Formula, Space group, Case, Theory, Remark, Result
OH-terminated amorphous HfO2 (6.7 OH nm⁻²), -, "F atom (bonded to 2 Hf of the surface) of reacted ClF3 (split into ClF (with no bond to the surface) and 2 × F (on Hf)), coverage 0.84 × 10¹⁴ cm⁻²", r2SCAN ΔSCF on r2SCAN+rVV10 geometries, "not checked against measurements; one small patch, and a learned potential made the glass; other products may be lower", "F 1s core-level shift vs. the mean of the 3 F atoms bonded to Cl in gas-phase ClF3 -4.25 eV; initial-state part of the F 1s BE shift, referenced to F bonded to Cl in gaseous ClF3, mean over 3 such atoms -2.92 eV; ΔBE_final(F 1s) vs. F bonded to Cl in gas-phase ClF3, averaged over 3 atoms of this kind -1.33 eV"
Mo3Si, Pm-3n, interstitial Cd, optB86b-vdW on r2SCAN geometries, not checked against measurements; it pushes an atom of Si off its site, "dissolution energy of Cd, referenced to bulk Cd 7.88 eV"
alpha-aluminum oxide, R-3c, "(Zn(Al)–v(Al)) defect complex, lowest-energy configuration for each charge state", DD-r2SCAN, the supercell may bias an open shell's anisotropy; not checked against measurements, "gradient of formation energy against tensile biaxial strain, (001) plane, charge -2, p-type limit (E_F at VBM) -422 meV/%; strain sensitivity of the defect formation energy under [100] uniaxial tensile stress, signed minimum over orientations (q = -2, Fermi level at VBM) -160 meV/%; max. dE_f/dε over orientations (uniaxial stress ∥ [100], tensile ε > 0, q = -2, E_F = E_VBM) -128 meV/%"
"dimerized Si(100) (2×1) with a monolayer of F, one on each dimer atom", -, "N atom (in C2H6N; bonded to 2 C, and to Si of the surface) of reacted Ti(NMe2)4 (split into C6H18FN3Ti (with F from the slab, with no bond to the surface) and C2H6N (on Si)), coverage 0.85 × 10¹⁴ cm⁻²", r2SCAN ΔSCF on r2SCAN+rVV10 geometries, "its lab check passed, but had no case like this; other products may be lower", "N 1s core ionization energy (relative to the vacuum level of the surface with no adsorbate, calibrated using one experimental peak) 404.21 eV"
C_i defect near the interface of nitrided SiO2 on the (11-20) face of 4H-SiC, -, "depth 0.9 Å in amorphous SiO2 measured from interface 2, 1 N bonds in the +2 charge state, 1 H + 1 O + 2 Si bonds in the -2 charge state", HSE06, one site in one model; one charge is only metastable; includes a wider rearrangement of the stack; the defect moves or rebonds away from this site; this method missed its lab check, "position of the -1/-2 charge transition level relative to the valence-band maximum of 4H-SiC 3.63 eV; depth of the -1/-2 charge transition level below the conduction band edge of 4H-SiC -0.49 eV; thermodynamic charge-state transition energy (-1/-2) measured from the valence band top of amorphous SiO2 6.22 eV; E_c − E(-1/-2), amorphous SiO2 1.25 eV"
aqueous cleavage of the Sn-O bond of Sn(CH3)2(OH)-OSn(OH)2CH3 (a cluster model of a tin-oxo resist) by F⁻, -, "1 M etchant, 3 more waters treated explicitly, bond from the metal to the incoming group forms first", r2SCAN-D4/SMD//B3LYP-D4, "this method missed its lab check; rough, as its top isn't a saddle; the metal has fewer neighbors than in many solids, so may react far more easily than its film; the metal may hold too few waters; ωB97M-V's barriers on metals are below measured ones; forms with a further bridge, which can be much lower, were left out", Gibbs free energy of activation ΔG‡ at 25 °C for the greatest climb from the reactants or any previously reached minimum 27.8 kJ mol⁻¹; log10(k_Eyring/s⁻¹) per bond at 25 °C with 1 mol/L etchant 7.9
β-gallium(III) oxide, C2/m, "(Ca(Ga)–v(O)) defect complex, O site with 3 Ga neighbours at a mean 1.91 Å and Ga site with 6 O neighbours at a mean 2.00 Å, magnetic moment 1 μ_B at q = 0 and 0 μ_B at q = -1, metastable configuration at q = -1", HSE06, "one charge is never the lowest (negative U); such barriers missed their lab check, and real ones can be far lower", "classical activation energy for electron capture at charge 0, from the CC diagram 0.01 eV; Marcus barrier height for electron trapping at the defect with charge 0 0.02 eV"
rutile titania, -, "Pd(Ti) defect, charge -1, spin 1/2, about D2h symmetry, nucleus: Ti with 6 O at 1.87 to 2.00 Å, 3.58 Å from the atom with the most spin, mean of 4 alike", HSE06, hardly checked against measurements for such a metal, smallest-magnitude principal value of the ⁴⁷Ti hyperfine tensor 0.61 MHz; principal value of A(⁴⁷Ti) with the second-largest magnitude 1.37 MHz; largest-magnitude principal value of the ⁴⁷Ti hyperfine tensor 2.74 MHz; core-polarization contribution to the ⁴⁷Ti isotropic hyperfine coupling 1.59 MHz
reaction ScI3(g) + 5/2 SiH3Cl(g) → ScSi(s) + 3/2 SiI2(g) + 5/2 H2(g) + 5/2 HCl(g), -, -, optB88-vdW//rev-vdW-DF2, "this method missed its lab check, putting depositions too far uphill", "reaction energy (electronic) 4.16 eV; ΔG_rxn (200 °C, each gas at 1 bar) 2.38 eV; ΔG_rxn (300 °C, each gas at 1 bar) 2.04 eV; ΔG_rxn (400 °C, each gas at 1 bar) 1.70 eV"
"cobalt interstitial in hydrogenated SiCN glass, 21 at.% hydrogen", -, mean of per-cell minimum-energy sites, r2SCAN+rVV10 on r2SCAN geometries, not checked against measurements; the glass is a bond-switching model; the guest binds to a flaw of the glass in some cells, transition level ε(2+/+) measured from the VBM 0.07 eV; transition level ε(+/0) measured from the VBM 1.53 eV; transition level ε(0/-) measured from the VBM 1.76 eV
SiH2Cl2 + PH3 → PH2SiH2Cl + HCl (gas-phase protonolysis), -, -, PBE0-D3(BJ)//ωB97X-D3(BJ), -, ΔH of reaction at 298 K 65.5 kJ mol⁻¹
β-Si3N4 (10-10) surface without adsorbates, -, "C atom (in C2H3O2; bonded to 3 H and C) of reacted acetic acid (split into C2H3O2 (on Si) and H (on N)), coverage 0.76 × 10¹⁴ cm⁻²", r2SCAN on r2SCAN+rVV10 geometries, other products may be lower, C Bader charge (ground state) -0.02 e
aqueous-phase oxidation of InCl2(H2O)-SbH2 (a model cluster for InSb) with H2O2 at the In-Sb bond, -, "3 extra explicit H2O, [etchant] = 1 M, multistep oxidation, not the lowest path found", LC-ωPBE-D3(BJ)/SMD//B3LYP-D4, "this method missed its lab check; the vibrations don't confirm a saddle; the metal has fewer neighbors than in many solids, so may react far more easily than its film; the metal may hold too few waters; ωB97M-V's barriers on metals are below measured ones", Gibbs free energy of activation ΔG‡ at 25 °C for the greatest climb from the reactants or any previously reached minimum 137.4 kJ mol⁻¹
tetragonal rutile stannic oxide, -, "Sc(Sn) defect, charge 0, spin 1/2, about Cs symmetry, nucleus: Sc with 6 O at 2.02 to 2.26 Å, part of the defect, 2.26 Å from the atom with the most spin", PBEsol on HSE06 geometries, transition-metal guests' couplings missed their lab check, ⁴⁵Sc isotropic hfc constant -6.41 MHz; axial anisotropic part b of the scandium-45 hyperfine tensor (A∥ = a + 2b) 0.15 MHz
a shorted capacitor of wurtzite Al0.67Sc0.33N (0001) between Ti-ended TiN(111) electrodes, -, "8 cation planes thick, ordered alloy with zigzag chains of the rarer cation, rock-salt TiN strained to fit the film, abrupt single-domain model, with 1/3 H added for each outermost cation at its top interface, polarized toward the top interface", TASK on r2SCAN+rVV10 geometries, not checked against measurements; the electrode is strained by up to 5.6%, top-interface CBO shift from the stoichiometric-interface value -0.35 eV
a-InZnO (In:Zn = 1:5), -, "O atom (of a hydroxyl; neighbours Zn at 1.97 Å (which has 5 O), Zn at 2.05 Å (5 O), Zn at 2.09 Å (5 O); H at 0.969 Å; 0.97 Å from the defect) at interstitial H (charge +1; as a hydroxyl; nearest metals Zn at 2.4 Å, Zn at 2.5 Å, Zn at 2.5 Å, Zn at 2.6 Å and Zn at 2.6 Å)", r2SCAN ΔSCF, "a learned potential made the glass; includes a lasting rearrangement of the glass; without the cell's charged background, about 0.2 eV higher per unit of positive charge", ΔE_B(O 1s) with respect to the pristine-film O average 1.28 eV
O vacancy near an interface of the ZrO2/SiO2/Si(001) stack, -, "0.8 Å into a-SiO2 from interface 3, where SiO2 meets ZrO2 (second interface), neighbours: 1 Si, 2 Zr", HSE06, one site in one model, "net spin magnetic moment in charge state +2 0.00 Bohr magnetons; shortest Zr···Zr separation across the vacancy, charge state +2 3.53 Å"
amorphous In-Ga-Zn oxide (In:Ga:Zn = 3:2:1), -, "Zn atom (neighbours O at 1.86, 1.89 and 1.97 Å; nearest metal In at 3.06 Å; 2.17 Å from the defect) at an O vacancy with one H 3.4 Å away (charge 0; as H on metal; the missing O was bonded to 2 In and 2 Ga; the metals nearest to the vacant site are Ga at 1.9 Å, In at 2.0 Å, Zn at 2.2 Å, Ga at 2.9 Å and Zn at 3.7 Å)", HSE06 on r2SCAN geometries, not checked against measurements; a learned potential made the glass; the isotropic part lacks core polarization; this form is never the stable one in HSE06, ⁶⁷Zn isotropic hyperfine parameter A_iso 27.1 MHz; principal ⁶⁷Zn HFCC (smallest in magnitude) 24.5 MHz; zinc-67 principal hyperfine parameter A of intermediate magnitude 25.5 MHz; ⁶⁷Zn hyperfine principal value (largest in magnitude) 31.4 MHz
aqueous [Ti(C6H13NO3)(OH)2], -, "distorted octahedral, singlet, ligand bound by 2 alcohol O, 1 alcohol OH and 1 amine N, protonated at coordinated alcohol O; ligand, in any protonation state: triethanolamine", B3LYP-D4/C-PCM with no outer waters, -, maximum harmonic vibrational wavenumber 3806 1/cm
α-quartz silicon dioxide, P3221, "(Sn(Si)–H(i)) defect complex, spin magnetic moments of 1 and 0 μB in charge states 0 and -1, respectively", HSE06, it has rearranged away from the named sites; such energies were too low in their lab check, "vertical PL energy, conduction band electron captured by the defect at q = 0 1.58 eV; vertical optical ionization energy, electron to the conduction band, initial charge state -1 4.84 eV; E_em for hole capture at q = -1 (vertical, if radiative) 2.98 eV; E_opt (vertical), hole photoionization to the valence band from charge 0 6.25 eV"
reaction W((CH3)3CN)2(N(CH3)2)2(g) + 3 SiH2I2(g) → WSi2(s) + 2 CH3C(CH2)CH3(g) + 2 CH3NCH2(g) + SiI2(g) + 2 NH3(g) + 4 HI(g), -, -, ωB97M(2) with measured sublimation enthalpies and rev-vdW-DF2's formation energy of the solid, the same calculation in ωB97M-V missed its lab check, ΔH_298K for the reaction 5.52 eV
a-Al2SiO5, -, "reaction Si-O + HCl → Si-Cl + H-O of one molecule with one Si-O bond, for one 1.57 Å Si–O bond chosen for a low-energy transition state, attacked Si bonded to 4 O, leaving O bonded to 1 Si and 1 Al with a bond angle of 134°", transition-state theory on r2SCAN+rVV10, not checked against measurements; a learned potential made the glass; other bonds change too; the search is unsure in glasses with a metal; the attacked bond doesn't fully break; no tunnelling or back reaction, intrinsic rate constant at 400 °C with the molecule in place at the bond (log10 of the value in s⁻¹) 7.6; intrinsic rate constant at 900 °C with the molecule in place at the bond (log10 of the value in s⁻¹) 9.7
amorphous 5:1:6 indium-gallium-zinc oxide, -, "In atom (bonded to 5 O; 2.64 Å from the defect) at an O vacancy holding one H (charge -1; as H on metal; the missing O was bonded to 3 In and 1 Ga; nearest metals In at 2.2 Å, In at 2.6 Å, Ga at 2.7 Å, In at 2.8 Å and In at 3.3 Å)", HSE06 on r2SCAN geometries, "such values missed their lab check, which had only other elements; a learned potential made the glass; it may ionize in a larger cell; metals trap two of the electrons, and in HSE06 such forms are almost never as stable as charge +1", ¹¹⁵In quadrupolar coupling constant C_Q -346 MHz
CH3NH on the (111) surface of platinum, -, -, optB88-vdW//rev-vdW-DF2, the same calculation in rev-vdW-DF2 missed its lab check, "formation energy (gas-phase references: CH4, NH3, H2) 0.61 eV"